Computed values

When CH3N_ad → CH2N_ad + H_ad on Al-terminated γ-TiAl (110) is calculated with optB88-vdW//rev-vdW-DF2 (remark: the same calculation in rev-vdW-DF2 missed its lab check), the barrier height from the adsorbed reactant to the transition state is 0.97 eV.
When the dissociation of adsorbed CH2N into adsorbed CH2 and N on the Al/Sc-terminated Al3Sc(111) surface is calculated with rev-vdW-DF2 (remark: this method missed its lab check), the barrier height from the adsorbed reactant to the transition state is 1.14 eV.
We ran optB88-vdW//rev-vdW-DF2 on *CH3CH2C(O)CCHCHCH → *CH3CH2C(O)CCHCHC + *H over Co(0001) (remark: the same calculation in rev-vdW-DF2 missed its lab check) and found that its barrier height from the adsorbed reactant to the transition state is 0.49 eV.
We ran rev-vdW-DF2 on *CH3CH2CHC → *CH3CHCHC + *H over Ru(0001) (remark: this method missed its lab check) and found that its barrier height from the adsorbed reactant to the transition state is 0.70 eV.
When Ti(NH)I(ads) → TiI(ads) + NH(ads) on mixed-terminated (N/Ti) TiN(100) is calculated with r2SCAN+rVV10//rev-vdW-DF2 (remark: the same calculation in rev-vdW-DF2 missed its lab check), the barrier height from the adsorbed reactant to the transition state is 2.60 eV.
We ran rev-vdW-DF2 on the reaction COOH* → CO2* + H* on Si-terminated tetragonal MoSi2(112) (remark: this method missed its lab check) and found that its barrier height from the adsorbed reactant to the transition state is 0.18 eV.
We ran r2SCAN+rVV10//rev-vdW-DF2 on the reaction CH3C(C)CH3* → CH3C(C)CH2* + H* on Ni(111) (remark: the same calculation in rev-vdW-DF2 missed its lab check) and found that its barrier height from the adsorbed reactant to the transition state is 0.86 eV.
When dissociation of H from adsorbed SiH2OC(CH3)(CHC(CH3)(O)), leaving SiHOC(CH3)(CHC(CH3)(O))* with H* also adsorbed, at Mo(321) is calculated with optB88-vdW//rev-vdW-DF2 (remark: the same calculation in rev-vdW-DF2 missed its lab check), the barrier height from the adsorbed reactant to the transition state is 0.16 eV.
When BC* dissociation into B* and C* on Ir(211) is calculated with RPBE//rev-vdW-DF2, the barrier height from the adsorbed reactant to the transition state is 0.71 eV.
We ran RPBE//rev-vdW-DF2 on the reaction SiBr3Cl* → SiBr2Cl* + Br* on Si-terminated TaSi2(10-12) (remark: the reactant is unbound in this method, so this means little) and found that its barrier height from the adsorbed reactant to the transition state is 0.58 eV.
When the reaction Al(CH3)3* → Al(CH3)2* + CH3* on Al/Ni-terminated NiAl(110) precovered with 1.8 (Cp) per nm² (1.64 nm² cell) is calculated with r2SCAN+rVV10//rev-vdW-DF2 (remark: the same calculation in rev-vdW-DF2 missed its lab check on clean surfaces' barriers; the top lies below the separated reactants or products), the barrier height from the adsorbed reactant to the transition state is -0.02 eV and the apparent activation barrier, referenced to the gas-phase reactant is -0.85 eV.
We ran rev-vdW-DF2 on the reaction Al(EtCp)(CH3)* → Al(EtCp)* + CH3* on Al/Ir-terminated IrAl(110) (remark: this method missed its lab check; close to its periodic image, so may depend on the cell's size; a lower path, on which other bonds change too, may exist; a much lower path may exist) and found that its barrier height from the adsorbed reactant to the transition state is 1.76 eV.